First-principles data

sodium cuprate(III) [#12] / r2SCAN+U with the gap of HSE06, with independent particles / Im(ñ) of the film at 365 nm: 0.18 / refractive index n of the film at 365 nm: 2.72
BiTeS3 [#11], (113) face / r2SCAN+rVV10 (remark: perhaps lowered by a distortion) / surface energy per unit area: 0.09 J m⁻²
CuMgP2O7 [#14], temperature: 300 / HSE06 hybrid DFT (remark: without scattering by spins) / highest principal lattice thermal conductivity at 300 K from the Peierls–Boltzmann equation with the HSE06 hybrid functional: 5.02 W/(m K) / HSE06-BTE average κ_lat at 300 K with no isotope scattering: 3.55 W/(m K) / κL along a at 300 K (HSE06, BTE): 4.31 W/(m K) / BTE-calculated LTC along the b axis at 300 K using HSE06: 3.59 W/(m K) / κL along c at 300 K (HSE06, phonon BTE): 3.83 W/(m K)
LiSiS2 [#13] / r2SCAN+rVV10 / theoretical density: 1.94 g cm⁻³ / energy above the lowest-energy combination of other phases: 61 meV per atom / crystal binding energy relative to isolated atoms: 4.13 eV per atom
CoGeSi [F-43m] / r2SCAN, from the optical spectrum / free-carrier plasma frequency ωp: 6.29 eV
Mn3Fe20B6 [#225] / r2SCAN meta-GGA / theoretical density: 7.31 g cm⁻³ / energy above the lowest-energy combination of other phases: 51 meV per atom / crystal binding energy relative to isolated atoms: 4.95 eV per atom / density of states at the Fermi level: 0.64 per eV per atom
1T-HfTe2 [P-3m1] / r2SCAN+rVV10 / theoretical density: 7.78 g cm⁻³ / energy above the lowest-energy combination of other phases: -125 meV per atom / crystal binding energy relative to isolated atoms: 4.88 eV per atom / density of states at the Fermi level: 0.12 per eV per atom
Zn3GaAlO6 [#160] / r2SCAN meta-GGA / theoretical density: 5.48 g cm⁻³ / energy above the lowest-energy combination of other phases: 74 meV per atom / crystal binding energy relative to isolated atoms: 4.62 eV per atom
Cu2ZnSiSe2S2 [#1] / HSE06 hybrid DFT / calculated minimum direct band gap: 2.40 eV
MnPt2Se6 [#162] / r2SCAN meta-GGA / cell volume per atom: 23.3 Å^3/atom
Li2Zn2W2O9 [P-3c1] / r2SCAN+rVV10 / r2SCAN phonon thermal conductivity in the a direction at 300 K from Boltzmann transport theory: 2.01 W/(m K) / lattice thermal cond. κ_latt ∥ b (T = 300 K, r2SCAN, Boltzmann eq.): 2.01 W/(m K) / phonon thermal conductivity along the c axis at 300 K from r2SCAN Boltzmann transport calculations: 1.84 W/(m K) / Λ at κ_cum/κL = 0.5 (r2SCAN phonon BTE, 300 K): 13.3 nm / lattice contribution to the thermal conductivity at 300 K (directional average, single isotope per element, r2SCAN + BTE): 1.98 W/(m K) / fractional four-phonon contribution to the inverse lifetime of heat-carrying phonons at 300 K from Boltzmann transport theory at the r2SCAN level: 13.8 %
zinc fluoride [#136], temperature: 300, grain: 20 / Boltzmann equation in PET-MAD, on a structure that the potential relaxed and DFT didn't / directionally averaged lattice contribution to the thermal conductivity at 300 K (MLFF + BTE): 7.26 W/(m K) / lattice thermal conductivity along the most conductive direction at 300 K from the Boltzmann transport equation with a machine-learned potential: 8.71 W/(m K) / lowest directional lattice thermal conductivity at 300 K from the Boltzmann transport equation with a machine-learning interatomic potential: 6.54 W/(m K) / κL anisotropy (max/min) at 300 K from the phonon BTE with an ML potential: 1.33 / orientation-averaged phonon thermal conductivity at 300 K excluding phonon-isotope scattering (BTE with MLIP force constants): 7.34 W/(m K) / average fractional linewidth Γ/ω at T = 300 K from the phonon BTE with an ML potential: 3.50 %
β-lithium metatitanate [#15] / r2SCAN meta-GGA / formation energy: -2.87 eV per atom; vs lab value: formation enthalpy -1670.7 kJ/mol (298.15 K)
DyAsO4 [I41/amd] / HSE06 hybrid DFT / highest principal lattice thermal conductivity at 300 K from the Peierls–Boltzmann equation with the HSE06 hybrid functional: 11.98 W/(m K)
In2Se5 [#15] / HSE06+D3 / cell volume per atom: 26.1 Å^3/atom
KSc3Se4 [#166] / r2SCAN meta-GGA / theoretical density: 4.40 g cm⁻³ / energy above the lowest-energy combination of other phases: 16 meV per atom / crystal binding energy relative to isolated atoms: 4.72 eV per atom / density of states at the Fermi level: 0.47 per eV per atom
HgCd4S5 [I-4m2] / r2SCAN meta-GGA / cell volume per atom: 25.5 Å^3/atom
AsTeSe3 [#11] / r2SCAN+rVV10 / formation energy: 0.01 eV per atom
FeSiB [Cmcm] / r2SCAN meta-GGA / TDDFT reflectance at 58.4 nm: 27.7 % / TDDFT reflectance at 30.4 nm: 0.62 % / attenuation length at a wavelength of 58.4 nm from time-dependent DFT: 11.8 nm / attenuation length at a wavelength of 30.4 nm from time-dependent DFT: 33.9 nm
ThSc4 [#65] / the Boltzmann equation for a metal (r2SCAN, scaled by Ziman's formula, with PBEsol's spin-orbit correction) / phonon-limited electrical resistivity at 77 K from the Ziman formula: 20.29 uOhm cm
Cd3In2S6 [Cm] / r2SCAN+rVV10 / shear modulus μ: 14 GPa / Young's modulus: 38 GPa
Y5Ti3N8 [#166], element: Ti / r2SCAN, harmonic / r2SCAN wavenumber of the lowest Γ-point optical phonon (negative when imaginary): 82 1/cm / highest zone-centre mode frequency from r²SCAN, neglecting LO–TO splitting: 677 1/cm / lowest cell-doubling phonon frequency (r2SCAN, negative if imaginary): -12 1/cm / frequency of the leading phonon instability in r²SCAN (negative, 0 if no mode is unstable): -12 1/cm / phonon cutoff frequency from r2SCAN: 677 1/cm
Re12Fe17 [#217] / r2SCAN+DMFT at 600 K with a fixed double counting / resistivity change with the assumed scattering rate scaled by 0.1: 4 % / thermoelectric power factor S²σ of the paramagnetic phase at 600 K from DMFT: 0.0 μW/(cm K²) / electronic contribution to the thermal conductivity of the paramagnetic phase at 600 K (DMFT): 11.7 W/(m K)
PtAg7 [Fm-3m] / r2SCAN meta-GGA / shear modulus μ: 39 GPa / Young's modulus: 105 GPa